First-principles data

When LaLuO3 (lanthanum lutetium oxide) (C2/m) is calculated with MACE-MPA-0 (machine-learned potential) (remark: doubtful: the cell and its end members may not have kept one structure), the enthalpy of mixing ΔH_mix from the P-3m1 end members Lu2O3 and La2O3 is 54.38 meV per atom.
When La3LuO6 (Cm) is calculated with GGA-PBEsol (remark: doubtful: the cell and its end members may not have kept one structure), the enthalpy of mixing ΔH_mix from the P-3m1 end members Lu2O3 and La2O3 is 28.11 meV per atom.